{"compound": "NbMoRuPt", "space_group": "F-43m", "method": "PET-OMat-S (machine-learned potential)", "mean atomic volume [Å³ per atom]": 15.9}
{"compound": "Ag2HfS2Se", "space_group": "C2/m", "system": "+1% uniaxial strain along [010]", "method": "PBEsol", "mean atomic volume [Å³ per atom]": 21.7}